When the Ti₂WCu (110) surface (No. 123) (8.9 Å thick film) is calculated with vdW-DF2, the electron work function is 4.2 eV.

We ran r²SCAN+SOC on the Pt₂CuZn (112̄0) surface (No. 166) (8.3 Å thick film) and found that its electron work function is 4.8 eV.

We ran hybrid DFT (HSE06) on the HfNb₂IrO₈ (010) surface (No. 65) (10.2 Å thick film) (remark: doubtful: the run may have ended in a false, metastable or unconverged electronic or spin state) and found that its electron work function is 4.3 eV.

When the SrCuGe (112̄0) surface (No. 187) (12.5 Å thick film) is calculated with hybrid DFT (HSE06), the electron work function is 3.6 eV.

When the (100) surface of ZnIn5Ga4 (C2/m) (8.4 Å film) is calculated with SG4, the electron work function is 3.9 eV.

When the Ag₈Cu (0001) surface (No. 148) (13.8 Å thick film) is calculated with DFT (LDA), the electron work function is 4.9 eV.

We ran DFT-PBEsol on the (010) surface of LaCoN3 (C2/m) (6.0 Å film) and found that its electron work function is 2.5 eV.

We ran HISS on the Ti₃RuZn₂ (110) surface (No. 123) (10.9 Å thick film) and found that its electron work function is 4.7 eV.

When the PoSe₃ (001) surface (No. 229) (8.8 Å thick film) is calculated with DFT-PBEsol, the electron work function is 4.6 eV.

When the (110) surface of CaIn3Bi2 (C2/c) (11.2 Å film) is calculated with HISS, the electron work function is 4.3 eV.

We ran DFT-PBEsol on the VSn (001) surface (No. 139) (22.3 Å thick film) and found that its electron work function is 4.4 eV.

When the HfAu₅ (010) surface (No. 65) (12.0 Å thick film) is calculated with DFT-PBEsol, the electron work function is 5.1 eV.

We ran WC on the (100) surface of SrAuCuSi2 (I-4m2) (8.5 Å film) and found that its electron work function is 3.5 eV.

When the (110) surface of Ru2IrSi3 (P4/mmm) (6.3 Å film) is calculated with DFT-PBEsol, the electron work function is 4.9 eV.

When a (111)-cut slab of YbTl₃ (thickness ~8 Å, Pt replacing the outermost Tl atoms) is calculated with MVS (remark: doubtful), the electron work function is 3.7 eV.

When the ordered Mg₀.₅Zn₀.₅Ag (110) surface (No. 225) (9.0 Å thick film) is calculated with hybrid DFT (HSE06), the electron work function is 4.3 eV.